First-principles data

HSEsol run on ordered Mg0.5Cd0.25Zn0.25S in Pm finished: calculated least direct gap = 3.19 eV, density = 3.33 g/cm³, energy above competing phases = 37 meV/atom
HSE run on GaAc3O6 in P21/c finished: calculated least direct gap = 5.23 eV, density = 8.96 g/cm³
HSE run on TlMo2F7 in I4/mmm finished: calculated least direct gap = 3.44 eV
r2SCAN+rVV10 run on HgB2O3F in R-3 finished: calculated least direct gap = 4.03 eV
HSE run on TiSrTeO6 in P312 finished: calculated least direct gap = 4.49 eV
r²SCAN run on trisodium orthovanadate in I-43m finished: calculated least direct gap = 3.98 eV
HSE run on AgF in Pm-3m finished: calculated least direct gap = 2.33 eV, density = 7.68 g/cm³, energy above competing phases = 49 meV/atom; vs experiment: AgF (Fm-3m): smallest direct gap 4.63 eV (single crystal, direct transition at zone centre); AgF (rock salt (B1), Fm-3m): density 7.076 g/cm³
HSEsol run on caesium tellurate in Pnma finished: calculated least direct gap = 4.98 eV, calculated band gap with spin-orbit coupling = 4.98 eV, density = 4.66 g/cm³, energy above competing phases = -94 meV/atom
HSEsol run on Rb2Hg2PdCl8 in C2/m finished: calculated least direct gap = 3.45 eV, calculated band gap with spin-orbit coupling = 3.38 eV, density = 4.42 g/cm³, energy above competing phases = -10 meV/atom
HSE run on AlMgCsF6 in F-43m finished: calculated least direct gap = 8.51 eV